Compound; Space group; Case; Functional; Result
tetragonal HfTaGe; P4/nmm, No. 129; -; PET-MAD-S 1.6 (machine-learned potential); energy of formation -0.61 eV/atom
rhombohedral BiAlF6; R-3, No. 148; Hf atom occupying a Bi lattice site (HfBi), substitution level 1/4; AM05; "net spin moment of the cell 1 μB; largest spin moment on one atom 0.050 μB"
tetragonal ordered Hf0.25Zr0.75PtPd2; I4/mmm, No. 139; -; r²SCAN; energy of formation -0.96 eV/atom
tetragonal Ti4Nb3(110) surface; I4/mmm, No. 139; t_film = 6.9 Å; r²SCAN; work function 4.59 eV